Simulation summary

Task: estimate the DFT (PBEsol) result for PbCu<sub>2</sub>SiS<sub>4</sub> [P3<sub>2</sub>21].
Answer: shear modulus 28 GPa and modulus of elasticity 73 GPa

Task: estimate the r2SCAN+U result for Mn<sub>2</sub>GaSbO<sub>6</sub> [R3].
Answer: maximum local moment m<sub>max</sub> 4.21 Bohr magnetons, spontaneous magnetization 0.00 T and energy change from FM to the most stable non-FM ordering -24 meV per magnetic atom

Task: estimate the r2SCAN meta-GGA result for NiPdPtGe [Fmmm].
Answer: volume per atom 13.7 Å³ per atom

Task: estimate the DFT (PBEsol) result for Ta<sub>3</sub>B<sub>2</sub> [P4/mbm].
Answer: ΔE<sub>f</sub> -0.72 eV per atom

Task: estimate the r2SCAN meta-GGA result for LiSc<sub>3</sub>Te<sub>4</sub> [I4/mmm].
Answer: magnetic moment per atom 0.00 μB/atom

Q: What does r2SCAN+rVV10 give for ZnRe<sub>2</sub>O<sub>8</sub> [P-3m1]?
A: The theoretical bandgap energy is 4.45 eV.

Task: estimate the r2SCAN meta-GGA result for LuAgSb2 [P4/nmm].
Answer: shear modulus 30 GPa and modulus of elasticity 79 GPa

Q: What does r2SCAN meta-GGA give for the (131) surface of Mn<sub>5</sub>B<sub>6</sub> [Cmmm] (remark: on (131), O next to Mn, H to B and Mn, at a higher saddle than the lowest, with the bond at 1.44 Å)?
A: The r2SCAN saddle-point energy for H<sub>2</sub>O dissociation is 0.294 eV.

Q: What does HSE06 hybrid DFT give for Sr<sub>2</sub>Ti<sub>3</sub>O<sub>8</sub> [C2/m]?
A: The theoretical lowest direct bandgap is 4.67 eV and the theoretical SOC-corrected band gap is 4.50 eV.

Task: estimate the r2SCAN meta-GGA result for the (201) surface of Tb<sub>4</sub>CuS<sub>3</sub> [Cmmm].
Answer: workfunction 2.88 eV

Task: estimate the r2SCAN+rVV10 result for the (40-1) surface of ordered ZnSnAs<sub>1.5</sub>P<sub>0.5</sub> [C2] (remark: may be polar).
Answer: specific surface energy 0.93 J/m^2

Q: What does HSE06, as a correction to r2SCAN give for the (001) surface of Y<sub>2</sub>Ti<sub>2</sub>O<sub>5</sub>S<sub>2</sub> [I4/mmm]?
A: The depth of the HSE06 conduction band minimum below the vacuum level is 4.93 eV and the ionization energy of the lowest-energy surface (HSE06) is 6.91 eV.

Q: What does r2SCAN+rVV10 give for Zn<sub>3</sub>WO<sub>6</sub> [R3]?
A: The magnetic moment per atom is 0.00 μB/atom.

Q: What does r2SCAN meta-GGA give for HfTaC [Pnma]?
A: The surface energy of the most stable facet and termination is 2.55 J/m^2.

Q: What does r2SCAN+U+rVV10 give for Mg<sub>7</sub>Sb<sub>10</sub>O<sub>18</sub>Br<sub>8</sub> [P-1]?
A: The magnetic moment per atom is 0.00 μB/atom.

Task: estimate the r2SCAN meta-GGA result for ZrPdCu [I4mm].
Answer: bulk modulus 153 GPa

Q: What does r2SCAN meta-GGA give for Ti<sub>2</sub>CuSi<sub>2</sub> [P4/mnc]?
A: The volume per atom is 14.2 Å³ per atom.

Q: What does r2SCAN+D4 give for SbTe<sub>2</sub>Se<sub>6</sub> [C2/m]?
A: The sliding energy barrier is 1.47 meV/Å^2 and the interlayer sliding barrier (at the harder gap if there are two) is 1.47 meV/Å^2.

Task: estimate the r2SCAN meta-GGA result for the (112) surface of CeRhZn<sub>2</sub> [Cmcm].
Answer: specific surface energy 1.14 J/m^2

Q: What does r2SCAN+U give for FeWO<sub>4</sub> [P-1]?
A: The magnetic moment per atom is 0.00 μB/atom.

Task: estimate the r2SCAN+U+rVV10 result for Co<sub>5</sub>Te<sub>4</sub>O<sub>11</sub>Cl<sub>4</sub> [P-1].
Answer: shear modulus 16 GPa and modulus of elasticity 42 GPa

Q: What does r2SCAN meta-GGA give for paratellurite (TeO<sub>2</sub>)?
A: The theoretical bandgap energy is 3.43 eV.
As measured, it has an optical gap of 3.75 eV (α).

Task: estimate the r2SCAN+rVV10 result for the (011) surface of K3(SH)S [P21/c].
Answer: specific surface energy 0.23 J/m^2

Task: estimate the r2SCAN+U result for Zn<sub>2</sub>NiTa<sub>2</sub>O<sub>8</sub> [C2/c].
Answer: theoretical lowest direct bandgap 3.89 eV and theoretical SOC-corrected band gap 3.63 eV